Computed values

| crystal | space group | system | method | remark | result |
|---|---|---|---|---|---|
| Lu3B5O12 | Pmna, #53 | - | r²SCAN + SOC | - | spin splitting ΔEVB 0.00 meV; spin-splitting coefficient αVB 0.00 eV Å; spin splitting of the conduction band 0.00 meV; CB spin-splitting coefficient α 0.00 eV Å |
| Ca2Rh12Si7 | P-3, #147 | - | r2SCAN | - | real relative permittivity (n² − k²) at 633 nm -3.2; imaginary part of the dielectric function at 633 nm 20 |
| CsHgNiCl6 | C2, #5 | - | r²SCAN+U+rVV10 | - | volume 31.1 Å3/atom |
| Mg4Rh7P6 | Im-3m, #229 | - | r2SCAN | - | interband contribution to ε2 at 0.5 eV 25; interband contribution to ε2 at 0.75 eV 22; interband contribution to ε2 at 1 eV 26; interband contribution to ε2 at 1.25 eV 17; interband contribution to ε2 at 1.5 eV 21; interband contribution to ε2 at 2 eV 31 |
| C13H10ClN3O3 | P-1, #2 | - | r²SCAN+rVV10 | - | average QTAIM atomic volume of C 8.7 Å3; average QTAIM atomic volume of H 5.4 Å3; average QTAIM atomic volume of O 16.3 Å3; average QTAIM atomic volume of N 14.1 Å3; average QTAIM atomic volume of Cl 28.8 Å3 |
| ZrFePt2 | P4/mmm | - | r2SCAN | - | R at λ = 450 nm 59 %; R at λ = 550 nm 58 %; R at λ = 633 nm 58 %; R at λ = 650 nm 58 % |
| YCoSn | Pnma, #62 | - | r2SCAN | - | calculated band gap including spin-orbit coupling 0.00 eV |
| NiVO4 | Imma, #74 | - | r²SCAN+U shifted to the HSE06 gap | - | RI at 589 nm (along a) 3.25; b-axis refractive index at 589 nm 3.28; refractive index for 589 nm light polarised parallel to the c-axis 2.37 |
| Ca2RhN2 | I4/mmm | - | r2SCAN | - | unscreened Drude plasma frequency ħω_p 2.37 eV; lowest principal unscreened plasma frequency 1.68 eV; lowest bulk plasmon energy 11.94 eV; solar absorptivity of the opaque material 59 %; visible light transmission (VLT) through a 10 nm film 31 %; hyperbolic bandwidth 0.51 eV |
| K2Sc2Sb2S | I4/mmm, #139 | - | r²SCAN+rVV10 | - | electric field gradient (EFG) Vzz at sulfur nuclei -0.66 ×10²¹ V/m²; sulfur electric field gradient (EFG) asymmetry parameter 0.00; magnitude of e²qQ/h at the S site 1.11 MHz; highest S NQR frequency 0.553 MHz |
| Tl3TiBr7 | Cm, #8 | - | r²SCAN+rVV10 | - | nearest-neighbour Ti–Br distance 2.49 Å; nearest-neighbour Tl–Br distance 2.94 Å |
| RaPb4S5 | Immm, #71 | - | r²SCAN+rVV10 | - | volume 28.1 Å3/atom |
| Fe2Co4GaSi | R-3m | - | r2SCAN | - | volume 11.2 Å3/atom |
| silver orthosilicate (Ag4SiO4) | P42/n, #86 | - | r²SCAN + SOC | - | electronic band gap at the r2SCAN+SOC level 0.97 eV |
| Pd7Ge | Fm-3m, #225 | - | r2SCAN | - | nearest-neighbour Pd–Ge distance 2.76 Å; NN Pd–Pd separation 2.76 Å |
| UBi | R-3m | - | r²SCAN+rVV10 | - | ωp 1.86 eV; RMS Fermi velocity 4.90 ×10⁵ m/s; λ × ρ0 72.2 ×10⁻¹⁶ Ω m²; minimum unscreened plasma frequency 1.66 eV; largest principal value of ωp 1.94 eV; ρλ product along the best axis 66.1 ×10⁻¹⁶ Ω m² |
| MnPd6Cu2 | C2/m, #12 | - | r2SCAN | - | magnitude of e²qQ/h at the Cu site 4.63 MHz; highest Cu NQR frequency 2.36 MHz |
| LiY2IrO6 | P21/c, #14 | - | r²SCAN shifted to the HSE06 gap | - | refractive index n for 589 nm light polarised nearly normal to the b–c plane 1.67; n(589 nm) at 5° from c 1.95; b-axis refractive index at 589 nm 2.85 |
| C9H16O | P31 | - | r²SCAN+rVV10 | - | bandgap pressure coefficient αP 303 meV/GPa; calculated volume deformation potential of the band gap aV -3.38 eV; calculated hydrostatic deformation potential of the lowest direct gap (dE/d ln V) -3.49 eV; K 11.2 GPa |
| B2 IrAl | Pm-3m, #221 | - | r2SCAN | - | elastic stiffness constant C11 406 GPa; elastic stiffness constant C12 176 GPa; elastic stiffness constant C44 143 GPa |
| Cr2Ir3B5 | Imm2 | 193Ir Mössbauer spectrum | r2SCAN | - | mean isomer shift δ with respect to metallic iridium 0.33 mm/s |
| Ba6CaMg | I4/mmm, #139 | - | r2SCAN | - | volume 57.6 Å3/atom |
| Ca3Cu3Zn | Cmcm, #63 | - | r2SCAN | - | unscreened Drude plasma frequency ħω_p 3.64 eV; lowest principal unscreened plasma frequency 2.36 eV; lowest bulk plasmon energy 10.92 eV; negative of the ratio of the real to the imaginary part of the permittivity at 633 nm 1.5; solar absorptivity of the opaque material 26 %; visible light transmission (VLT) through a 10 nm film 44 % |
| Ba2Rh2Ga3 | C2/m, #12 | - | r2SCAN | - | ωp 3.21 eV; RMS Fermi velocity 4.40 ×10⁵ m/s; λ × ρ0 22.7 ×10⁻¹⁶ Ω m²; minimum unscreened plasma frequency 2.71 eV; largest principal value of ωp 3.83 eV; ρλ product along the best axis 17.2 ×10⁻¹⁶ Ω m² |
| C10H10N4O8U | P-1, #2 | - | r²SCAN+rVV10 shifted to the HSE06 gap | - | direct absorption edge (α = 1 μm⁻¹) 4.20 eV; calculated optical absorption onset relative to Eg 0.15 eV; direct absorption edge (α = 10 μm⁻¹) 4.97 eV; direct optical absorption coefficient α at λ = 589 nm 0.00 per μm; maximum theoretical PV efficiency for a 0.5-micrometer-thick absorber (direct absorption only) 0.0 % |
| Rb2CuPdF6 | I4/mmm | - | r2SCAN | - | effective mass of holes in the a–b plane 3.0 m_e; c-axis hole mass mh,c 0.74 m_e |
| ordered Sn0.25Ge0.75Se | Pm, #6 | - | r²SCAN+rVV10 | - | elastic shear modulus 20.3 GPa; modulus of elasticity 49.5 GPa; Poisson ratio 0.22; density 5.53 g/cc; K 26.6 GPa; universal anisotropy index (5G_V/GR + KV/KR − 6) 1.6 |
| ordered In0.8Ga0.2Sn | Cmmm, #65 | - | r2SCAN | - | elastic stiffness constant C44 9.1 GPa; elastic stiffness constant C55 12.1 GPa; elastic stiffness constant C66 4.9 GPa |
| LaRuSn3 | Pm-3n, #223 | - | r2SCAN | - | E_form -0.56 eV/atom |
| AmVS3 | Pnma, #62 | - | r2SCAN | - | volume magnetization μ0M 0.98 T; degree of spin polarisation at the Fermi energy 100 % |
| Ba3Mg2Ag4Zn2 | P-3m1 | - | r2SCAN | - | barium 5p occupation number per atom 6.0; occupied Ba 5p band center relative to the Fermi level -14.11 eV; silver 4d occupation number per atom 9.9; occupied Ag 4d band center relative to the Fermi level -5.14 eV; zinc 3d occupation number per atom 10; occupied Zn 3d band center relative to the Fermi level -7.50 eV |
| CrMn2Ru | Fm-3m, #225 | - | r2SCAN | metallic, and in good metals electrons carry most of the heat | B/G ratio 1.78; longitudinal sound velocity 5.63 km s⁻¹; shear wave velocity 3.19 km s⁻¹; average acoustic velocity 3.55 km s⁻¹; Debye temperature 441 K; amorphous limit of the lattice thermal conductivity 1.2 W m-1 K-1 |